At the r2SCAN+rVV10//rev-vdW-DF2 level, the reaction Cu(acac)2(g) + 7/2 [AlH(CH3)2]2(g) → CuAl(s) + Al(acac)(CH3)2(g) + AlH2(acac)(g) + 4 Al(CH3)3(g) + 5/2 H2(g) (acac: acetylacetonate) (remark: this method missed its lab check, putting depositions too far uphill) shows a reaction energy without zero-point or thermal corrections of -2.14 eV, a reaction free energy at 200 °C with each gas at 1 bar of -5.12 eV, a reaction free energy at 300 °C with each gas at 1 bar of -5.69 eV and a reaction free energy at 400 °C with each gas at 1 bar of -6.25 eV.
At the r2SCAN+rVV10 level, a surface Si atom (bonded to 2 Si and 3 Ti, and to N of the adsorbate; 0.1 Å below the adsorbate-free surface's top heavy atom; one of 2 alike) beside adsorbed atomic N on clean C54-TiSi$_2$(001) (coverage 0.64 per nm²) (remark: the thin slab distorts; the surface is metastable, as it has a lower form) shows a min. Si-Si bond distance of 2.44 Å, a longest Si–Si bond length of 2.48 Å, a min. Si-Ti bond distance of 2.55 Å, a largest bonded Si–Ti distance of 2.69 Å and a bond length between surface Si and adsorbate N of 1.75 Å.
According to HSE06 ΔSCF, a Hf atom (bonded to 6 O at 1.95 to 2.39 Å and 1 H at 1.97 Å; bonded to the added H; 1.4 Å into the orthorhombic Hf0.5Zr0.5O2 from the interface) at interstitial H (charge -1; 1.1 Å into the orthorhombic Hf0.5Zr0.5O2 from the interface) in a stack of orthorhombic Hf$_{0.5}$Zr$_{0.5}$O$_2$(100)/amorphous SiO$_2$ stack (remark: atoms' shifts narrowly missed their lab check; one small model of the interface; the alloy is an ordered stand-in; the frozen core made Hf's shifts 21% too large in test molecules) has a Hf 4f CLS vs. the same atom with the defect absent of -0.44 eV.
According to transition-state theory on RPBE//r2SCAN+rVV10, the reaction C2H5* → H* + C2H4(g) (β-hydride elimination; the group's β H atom goes to a surface As atom that is bonded to its site) at a threefold atom at the trench's edge and the dimer atom that it bears (Ga-C2H5 and bare As) on β2(2×4) GaAs (001) slab with an otherwise bare surface (2.55 nm² cell) (remark: not checked against measurements; the products lie above the transition state) has a log10 of the rate constant in s⁻¹ at 400 °C of 2.8, a log10 of the rate constant in s⁻¹ at 550 °C of 4.7 and a log10 of the rate constant in s⁻¹ at 700 °C of 6.0.
At the scalar-relativistic LDA level, an isolated neutral Si–Fe atom pair (lowest electronic state found, classical scattering by the repulsive part of the potential, by centre-of-mass energy) (remark: not checked against measurements) shows a diffusion cross section at 100 eV of 2.81 Å², a diffusion cross section at 300 eV of 1.72 Å², a diffusion cross section at 1000 eV of 0.835 Å² and a diffusion cross section at 3000 eV of 0.382 Å².
According to scalar-relativistic PBE0, an isolated pair of neutral Be and Mn atoms (lowest electronic state found, classical scattering by the repulsive part of the potential, by centre-of-mass energy) (remark: not checked against measurements) has a diffusion cross section at 100 eV of 1.67 Å², a diffusion cross section at 300 eV of 0.888 Å², a diffusion cross section at 1000 eV of 0.366 Å² and a diffusion cross section at 3000 eV of 0.143 Å².
At the r2SCAN with spin–orbit coupling level, PtBaP (space group No. 198) (r2SCAN structure) shows a specific Sharvin conductance, (001) plane of 0.125 ×10¹⁵ S/m², a specific Sharvin conductance, (110) plane of 0.127 ×10¹⁵ S/m² and a specific Sharvin conductance, (111) plane of 0.129 ×10¹⁵ S/m².
According to HSE06 on r2SCAN+rVV10 geometries, antipolar orthorhombic (Pbca) Hf0.5Zr0.5O2 with Y on 6.25% of the cation sites and compensating vacancies on 1.56% of the O sites (clamped to the polar phase's (111) plane at -2% biaxial strain, in its own lowest orientation, one quasi-random Hf15Zr15Y2O63 cell) (remark: not checked against measurements) has a theoretical band-gap energy (counting any defect levels) of 4.93 eV.
At the r2SCAN+rVV10 on rescaled r2SCAN geometries level, one H atom captured by the Zr monovacancy in ZrC (space group No. 225) (H next to 5 Zr, host C displaced off the lattice sites) (remark: not checked against measurements; the lone vacancy reconstructs, with host C displaced off the lattice sites) shows a vacancy trapping energy of interstitial hydrogen neglecting zero-point energy (positive when trapping is favorable) of 1.77 eV and an E$_b$(H–vacancy) for interstitial H (positive = bound, incl. r²SCAN ZPE) of 1.92 eV.
According to ωB97M-V//ωB97X-D3(BJ), the reaction CClBrI⁺(g) → CClI⁺(g) + Br(g) (remark: not checked against measurements) has an energy of dissociation at 0 K of 3.16 eV.
At the r2SCAN on r2SCAN+rVV10 geometries level, an N atom (in C4H12NSi; bonded to 2 C and Si, and to Ti of the surface) of the adsorbed product of the step SiMe2(NMe2)2 → SiMe2(NMe2)* + NMe2* on clean TiN(100) (coverage 0.86 per nm²) (remark: the product may have lower forms; the hole is probably overscreened in this small cell) shows a Bader charge on core-ionised N, counting the hole's positive charge of -1.28 e and an increase in the adsorbate's Bader electron population with the core hole (an overestimate of the charge transfer) of 0.50.
At the r2SCAN+rVV10 level, a surface Cu atom (bonded to H and 9 Cu; level with the adsorbate-free surface's top heavy atom; one of 4 alike) beside reacted GeH2 (split into Ge (on Cu) and 2 × H (on Cu)) on bare Cu(111) slab (coverage 1.14 per nm²) (remark: other products may be lower) shows an interatomic distance between bonded Cu and H atoms of 1.72 Å, a min. Cu-Cu bond distance of 2.51 Å and a longest Cu–Cu bond length of 2.55 Å.
According to ωB97M-V//ωB97X-D3(BJ), gaseous ZrCpH (name: (cyclopentadienyl)hydridozirconium) has an energy of the optimised cation relative to the vertically ionised molecule of -0.18 eV.
At the ωB97M-V/SMD//B3LYP-D4 level, aqueous-phase Si–N bond cleavage by H2O in the silicon nitride model cluster SiF$_3$-N(SiH$_3$)$_2$ (3 further explicit waters, in pure water, associative path) (remark: this method missed its lab check; no saddle was found, so a constrained structure stands in for it) shows an electronic energy of the first transition state (Si–O bond formation with hydrogen transfer) with respect to the isolated reactants of -10.2 kJ mol⁻¹.
At the r2SCAN ΔSCF level, a Ga atom (with a share of the trapped electrons; neighbours O at 1.81, 1.84, 1.84 and 1.93 Å; nearest metal In at 3.00 Å; 2.29 Å from the defect) at an O vacancy (charge 0; the missing O was bonded to 1 In, 1 Ga and 2 Zn; nearest metals In at 1.6 Å, Zn at 1.8 Å, Ga at 2.3 Å, Zn at 2.8 Å and Ga at 3.4 Å) in a-InGaZnO$_4$ (cooling rate 270 K/ps) (remark: not checked against measurements; a learned potential made the glass) shows a Ga 2p binding energy relative to the average for gallium in the defect-free film of 0.00 eV.
At the HSE06 level, oxygen vacancy with incorporated hydrogen near the interface between amorphous Al$_2$O$_3$ and the amorphous InGaZn$_4$O$_7$ beneath it (0.2 Å into the amorphous InGaZn4O7 from interface 2) (remark: one site in one model; a lower structure may be missing; the passivant doesn't stay bonded at the defect; includes a wider rearrangement of the stack; not checked against measurements) shows an E$_b$ (positive if bound) vs. interstitial H 6.9 Å into amorphous InGaZn$_4$O$_7$, E$_F$ at the valence band maximum of amorphous InGaZn$_4$O$_7$ of 0.26 eV and a binding energy (positive if bound) relative to interstitial H 6.9 Å into the amorphous InGaZn$_4$O$_7$, Fermi level at mid-gap of amorphous InGaZn$_4$O$_7$ of 0.26 eV.
At the LAK on r2SCAN geometries level, a Ga atom (bonded to 4 O; to 5 O without the defect; 2.51 Å from the defect) at interstitial H (charge -1; as a hydroxyl; nearest metals Ga at 2.5 Å, In at 2.6 Å, Ga at 2.7 Å, In at 2.7 Å and In at 3.5 Å) in amorphous In-Ga oxide (In:Ga = 1:2) (remark: such values missed their lab check; a learned potential made the glass; metals trap two of the electrons, and in HSE06 such forms are almost never as stable as charge +1; includes a lasting rearrangement of the glass) shows a ⁷¹Ga QCC (C_Q) of 25.6 MHz.
According to ωB97M-V//ωB97X-D3(BJ), the gas-phase EI fragmentation WBr5 + e⁻ → [WBr4]⁺ + Br + 2e⁻ (remark: not checked against measurements) has a 0 K thermochemical limit for the reaction of 9.81 eV.
At the rev-vdW-DF2 level, an ordered monolayer of the sulfonic acid C4H10O3S (R-SO3H → RSO3* + ½ H2, R = butyl) on adsorbate-free Co(0001) surface (3.81 molecules per nm², 1 per cell) (remark: this kind of calculation missed its lab check; such tilts were far too large) shows a chain tilt with respect to the substrate normal of 45 °.
At the ωB97M-V//ωB97X-D3(BJ) level, gaseous CFI (name: fluoroiodomethylene) (remark: not checked against measurements) shows a vertical EA of 1.10 eV, an EA_adiab of 1.58 eV and an anion vertical detachment energy of 2.10 eV.
According to PBEsol, an In interstitial (In$_\text{i}$) in cuprite Cu$_2$O (in the lowest form on its migration path) (remark: a rival form or path lies close; not checked against measurements) has a lowest principal value of the force dipole tensor at defect charge q = +1, Fermi level at the top of the valence band (positive when it dilates the crystal) of 14.7 eV, a median eigenvalue of P$_{ij}$ for q = +1 and E$_F$ = E$_v$ (positive = lattice expansion) of 16.4 eV and a maximum principal elastic dipole, charge +1, E$_F$ − E$_{VBM}$ = 0 (positive for expansion) of 17.6 eV.
At the r2SCAN+rVV10 level, one HF molecule in amorphous SiN:H containing 20 at.% hydrogen (modeled as Si$_{44}$N$_{62}$H$_{26}$) (at one cell's lowest site, centred 1.92 Å from the nearest atom of the undisturbed glass, closest contact H to N 1.45 Å) (remark: not checked against measurements; the glass is a bond-switching model; for the intact gas, which may also react with the glass) shows a solution energy (relative to the free gas, negative if bound) of -0.80 eV and a ZPE correction to the solution energy of 0.04 eV.
According to scalar-relativistic r2SCAN, an isolated pair of neutral Se and Os atoms (lowest electronic state found, spin-unrestricted) has an expectation value of the S² operator with the atoms 1.4 Å apart of 0.00, an expectation value of the S² operator with the atoms 1.5 Å apart of 0.00, an expectation value of the S² operator with the atoms 1.6 Å apart of 0.00, an expectation value of the S² operator with the atoms 1.8 Å apart of 2.02 and an expectation value of the S² operator with the atoms 2 Å apart of 6.03.
At the r2SCAN with spin–orbit coupling + Boltzmann transport with a constant mean free path level, Pt$_3$Ca$_5$ (space group No. 140) (r2SCAN structure) (remark: not checked against measurements) shows a relative resistivity change in a transverse magnetic field (orbital effect, averaged over three axes, B times mean free path of 100 T nm) of 2.1 %, a relative resistivity change in a transverse magnetic field (orbital effect, averaged over three axes, B times mean free path of 1000 T nm) of 80 %, an orbital Δρ$_∥$/ρ$_0$ averaged over three axes at Bℓ = 100 T·nm of 0.84 % and an orbital Δρ$_∥$/ρ$_0$ averaged over three axes at Bℓ = 1000 T·nm of 24 %.